DFT (PBEsol) predicts that rock-salt LiCl (Fm-3m) (partner: Li(001)) has a PBEsol work of adhesion W<sub>ad</sub> of the interface with Li(001) of 0.29 J/m².
DFT (PBEsol) predicts that antifluorite Li<sub>2</sub>Te (partner: Li(001)) has a PBEsol work of adhesion W<sub>ad</sub> of the interface with Li(001) of 0.38 J/m².